AgPd₃O₆ [Cmmm, No. 65]; r²SCAN; volume-specific absorption cross-section σ_abs/V of a small sphere in H₂O (400–700 nm): 14 μm²/μm³; volume-specific absorption cross-section σ_abs/V of a small sphere in H₂O (700–1350 nm): 2.5 μm²/μm³
ScMgB4 [Immm]; r²SCAN; volume-specific absorption cross-section σ_abs/V of a small sphere in H₂O (400–700 nm): 14 μm²/μm³; volume-specific absorption cross-section σ_abs/V of a small sphere in H₂O (700–1350 nm): 6.2 μm²/μm³
Hf₂GaAl₆ [C2/m, No. 12]; r²SCAN; volume-specific absorption cross-section σ_abs/V of a small sphere in H₂O (400–700 nm): 9.5 μm²/μm³; volume-specific absorption cross-section σ_abs/V of a small sphere in H₂O (700–1350 nm): 3.5 μm²/μm³
Ti₆CuC₄ [Cmcm, No. 63]; r²SCAN; volume-specific absorption cross-section σ_abs/V of a small sphere in H₂O (400–700 nm): 13 μm²/μm³; volume-specific absorption cross-section σ_abs/V of a small sphere in H₂O (700–1350 nm): 6.5 μm²/μm³
LaMg₃Pd₂ [P6/mmm, No. 191]; r²SCAN; volume-specific absorption cross-section σ_abs/V of a small sphere in H₂O (400–700 nm): 28 μm²/μm³; volume-specific absorption cross-section σ_abs/V of a small sphere in H₂O (700–1350 nm): 4.2 μm²/μm³
W₆Mo₂Cr [Fmmm, No. 69]; r²SCAN; volume-specific absorption cross-section σ_abs/V of a small sphere in H₂O (400–700 nm): 9.9 μm²/μm³; volume-specific absorption cross-section σ_abs/V of a small sphere in H₂O (700–1350 nm): 4.8 μm²/μm³
Cu₃Ir₄O₁₂ [Im3̄, No. 204]; r2SCAN+U; volume-specific absorption cross-section σ_abs/V of a small sphere in H₂O (400–700 nm): 12 μm²/μm³; volume-specific absorption cross-section σ_abs/V of a small sphere in H₂O (700–1350 nm): 19 μm²/μm³
Ti₄Co₄Ge₇ [I4/mmm, No. 139]; r²SCAN; volume-specific absorption cross-section σ_abs/V of a small sphere in H₂O (400–700 nm): 14 μm²/μm³; volume-specific absorption cross-section σ_abs/V of a small sphere in H₂O (700–1350 nm): 5.9 μm²/μm³
IrHgIn₃ [Pm3̄m, No. 221]; r²SCAN; volume-specific absorption cross-section σ_abs/V of a small sphere in H₂O (400–700 nm): 8.9 μm²/μm³; volume-specific absorption cross-section σ_abs/V of a small sphere in H₂O (700–1350 nm): 2.1 μm²/μm³
SrIrIn₆ [P4/mmm, No. 123]; r²SCAN; volume-specific absorption cross-section σ_abs/V of a small sphere in H₂O (400–700 nm): 14 μm²/μm³; volume-specific absorption cross-section σ_abs/V of a small sphere in H₂O (700–1350 nm): 6.6 μm²/μm³
Cu₂Au₈Ga [C2/m, No. 12]; r²SCAN; volume-specific absorption cross-section σ_abs/V of a small sphere in H₂O (400–700 nm): 26 μm²/μm³; volume-specific absorption cross-section σ_abs/V of a small sphere in H₂O (700–1350 nm): 2.1 μm²/μm³
Sc2Pt3Si5 [Ibam]; r²SCAN; volume-specific absorption cross-section σ_abs/V of a small sphere in H₂O (400–700 nm): 12 μm²/μm³; volume-specific absorption cross-section σ_abs/V of a small sphere in H₂O (700–1350 nm): 4.7 μm²/μm³
NiPd₂Sn₄ [C2/m, No. 12]; r²SCAN; volume-specific absorption cross-section σ_abs/V of a small sphere in H₂O (400–700 nm): 13 μm²/μm³; volume-specific absorption cross-section σ_abs/V of a small sphere in H₂O (700–1350 nm): 3.9 μm²/μm³
HfNb₄Sb₄ [I4/m, No. 87]; r²SCAN; volume-specific absorption cross-section σ_abs/V of a small sphere in H₂O (400–700 nm): 14 μm²/μm³; volume-specific absorption cross-section σ_abs/V of a small sphere in H₂O (700–1350 nm): 5.2 μm²/μm³
BaPdN [P4₂/mmc, No. 131]; r²SCAN; volume-specific absorption cross-section σ_abs/V of a small sphere in H₂O (400–700 nm): 15 μm²/μm³; volume-specific absorption cross-section σ_abs/V of a small sphere in H₂O (700–1350 nm): 18 μm²/μm³
Sr₂ErReO₆ [Fm3̄m, No. 225]; r²SCAN; volume-specific absorption cross-section σ_abs/V of a small sphere in H₂O (400–700 nm): 0.15 μm²/μm³; volume-specific absorption cross-section σ_abs/V of a small sphere in H₂O (700–1350 nm): 1.9 μm²/μm³
In12Sn3Sb [P4/mmm]; r²SCAN; volume-specific absorption cross-section σ_abs/V of a small sphere in H₂O (400–700 nm): 5.1 μm²/μm³; volume-specific absorption cross-section σ_abs/V of a small sphere in H₂O (700–1350 nm): 1.5 μm²/μm³
Sc₂ZnB₂ [Cmmm, No. 65]; r²SCAN; volume-specific absorption cross-section σ_abs/V of a small sphere in H₂O (400–700 nm): 16 μm²/μm³; volume-specific absorption cross-section σ_abs/V of a small sphere in H₂O (700–1350 nm): 12 μm²/μm³
Co₃ZnAl₄ [P4/mmm, No. 123]; r²SCAN; volume-specific absorption cross-section σ_abs/V of a small sphere in H₂O (400–700 nm): 16 μm²/μm³; volume-specific absorption cross-section σ_abs/V of a small sphere in H₂O (700–1350 nm): 4.8 μm²/μm³
Ag₂SbS₃ [Imm2, No. 44]; r2SCAN+rVV10; volume-specific absorption cross-section σ_abs/V of a small sphere in H₂O (400–700 nm): 12 μm²/μm³; volume-specific absorption cross-section σ_abs/V of a small sphere in H₂O (700–1350 nm): 5.8 μm²/μm³
MgPt₄ [Imma, No. 74]; r²SCAN; volume-specific absorption cross-section σ_abs/V of a small sphere in H₂O (400–700 nm): 13 μm²/μm³; volume-specific absorption cross-section σ_abs/V of a small sphere in H₂O (700–1350 nm): 2.9 μm²/μm³
PdPt₅ [Cmmm, No. 65]; r²SCAN; volume-specific absorption cross-section σ_abs/V of a small sphere in H₂O (400–700 nm): 11 μm²/μm³; volume-specific absorption cross-section σ_abs/V of a small sphere in H₂O (700–1350 nm): 1.4 μm²/μm³
Nb₂Pd₉Pt [P4/mmm, No. 123]; r²SCAN; volume-specific absorption cross-section σ_abs/V of a small sphere in H₂O (400–700 nm): 9.1 μm²/μm³; volume-specific absorption cross-section σ_abs/V of a small sphere in H₂O (700–1350 nm): 2.6 μm²/μm³
MgHf₂Zr₆ [P6̄m2, No. 187]; r²SCAN; volume-specific absorption cross-section σ_abs/V of a small sphere in H₂O (400–700 nm): 14 μm²/μm³; volume-specific absorption cross-section σ_abs/V of a small sphere in H₂O (700–1350 nm): 4.1 μm²/μm³
Y₄Pd₂Ag [R3̄m, No. 166]; r²SCAN; volume-specific absorption cross-section σ_abs/V of a small sphere in H₂O (400–700 nm): 34 μm²/μm³; volume-specific absorption cross-section σ_abs/V of a small sphere in H₂O (700–1350 nm): 7.0 μm²/μm³
Ti2TaZn [P4/mmm]; r²SCAN; volume-specific absorption cross-section σ_abs/V of a small sphere in H₂O (400–700 nm): 13 μm²/μm³; volume-specific absorption cross-section σ_abs/V of a small sphere in H₂O (700–1350 nm): 4.5 μm²/μm³
LiEu2IrO6 [P21/c]; r²SCAN; volume-specific absorption cross-section σ_abs/V of a small sphere in H₂O (400–700 nm): 13 μm²/μm³; volume-specific absorption cross-section σ_abs/V of a small sphere in H₂O (700–1350 nm): 8.6 μm²/μm³
InSn [Cmmm, No. 65]; r²SCAN; volume-specific absorption cross-section σ_abs/V of a small sphere in H₂O (400–700 nm): 4.6 μm²/μm³; volume-specific absorption cross-section σ_abs/V of a small sphere in H₂O (700–1350 nm): 1.6 μm²/μm³
Mg₂Ni₃Al [P6₃/mmc, No. 194]; r²SCAN; volume-specific absorption cross-section σ_abs/V of a small sphere in H₂O (400–700 nm): 21 μm²/μm³; volume-specific absorption cross-section σ_abs/V of a small sphere in H₂O (700–1350 nm): 4.6 μm²/μm³
La2Pt4CuGe3 [P-4m2]; r²SCAN; volume-specific absorption cross-section σ_abs/V of a small sphere in H₂O (400–700 nm): 19 μm²/μm³; volume-specific absorption cross-section σ_abs/V of a small sphere in H₂O (700–1350 nm): 7.2 μm²/μm³
Ce₃MnBi₅ [P6₃/mcm, No. 193]; r2SCAN+rVV10; volume-specific absorption cross-section σ_abs/V of a small sphere in H₂O (400–700 nm): 14 μm²/μm³; volume-specific absorption cross-section σ_abs/V of a small sphere in H₂O (700–1350 nm): 5.1 μm²/μm³
HoGa3 [R-3m]; r²SCAN; volume-specific absorption cross-section σ_abs/V of a small sphere in H₂O (400–700 nm): 9.5 μm²/μm³; volume-specific absorption cross-section σ_abs/V of a small sphere in H₂O (700–1350 nm): 2.8 μm²/μm³